Simulation summary

Calculations on zinc-blende Ge0.5Si0.5 (temperature: 300, bands: hse06, doping: 19) with Boltzmann transport at a constant relaxation time (r2SCAN's bands fitted to HSE06's, with spin-orbit coupling) yield a Seebeck coefficient at 300 K and a hole concentration of 10¹⁹ cm⁻³ in the constant relaxation time approximation of 239.6 uV/K, a conductivity effective mass m*c for 10¹⁹ cm⁻³ p-type doping at 300 K of 0.32 m_0, a complexity factor at 300 K under 10¹⁹ cm⁻³ hole doping of 2.7, a (S²σ)_max for hole doping (CRTA, τ = 10 fs, T = 300 K) of 8.8 μW/(cm K²), a p-type PF_max (best axis, 300 K, τ = 10 fs) of 8.8 μW/(cm K²) and a ratio of the maximum p-type power factor along the best axis to the worst-axis power factor at the same carrier concentration and 300 K of 1.0.

With Boltzmann transport at a constant relaxation time (r2SCAN's bands fitted to HSE06's, with spin-orbit coupling), we obtain for BiSb3Te6 (R3m) (temperature: 300, bands: hse06, doping: 19) a Seebeck coefficient at 300 K and a hole concentration of 10¹⁹ cm⁻³ in the constant relaxation time approximation of 229 uV/K, a conductivity effective mass m*c for 10¹⁹ cm⁻³ p-type doping at 300 K of 0.10 m_0, a complexity factor at 300 K under 10¹⁹ cm⁻³ hole doping of 13.6, a (S²σ)_max for hole doping (CRTA, τ = 10 fs, T = 300 K) of 19.6 μW/(cm K²), a p-type PF_max (best axis, 300 K, τ = 10 fs) of 23.4 μW/(cm K²) and a ratio of the maximum p-type power factor along the best axis to the worst-axis power factor at the same carrier concentration and 300 K of 1.9.

With Boltzmann transport at a constant relaxation time (r2SCAN's bands fitted to HSE06's, with spin-orbit coupling), we obtain for SrAg2GeS4 (I-42m) (temperature: 300, bands: hse06, doping: 19) a Seebeck coefficient at 300 K and a hole concentration of 10¹⁹ cm⁻³ in the constant relaxation time approximation of 214 uV/K, a conductivity effective mass m*c for 10¹⁹ cm⁻³ p-type doping at 300 K of 0.47 m_0, a complexity factor at 300 K under 10¹⁹ cm⁻³ hole doping of 1.1, a (S²σ)_max for hole doping (CRTA, τ = 10 fs, T = 300 K) of 3.1 μW/(cm K²), a p-type PF_max (best axis, 300 K, τ = 10 fs) of 4.0 μW/(cm K²) and a ratio of the maximum p-type power factor along the best axis to the worst-axis power factor at the same carrier concentration and 300 K of 2.7.